DFT results

Within DFT-r2SCAN, a RuPtAuCu(110) slab (Pmm2) (9.0 Å thick layer) is found to have a net magnetic moment of 0.40 μB/atom.
In2Ga2MgCdO8 (Cm) was studied in DFT (LDA), where its formation energy equals -2.10 eV/atom.
Within DFT-PBE, a neutral O vacancy (site 5 of 6) in Mg4GeSiO8 (Ima2) (28-atom cell, from the pure elements) is found to have a formation energy of 6.58 eV.
Within RPBE, a Ni₂GeSi(010) slab (Pmc2₁) (11.5 Å thick layer) is found to have a density of states within about 0.2 eV of the Fermi level of 0.504 states/eV per atom.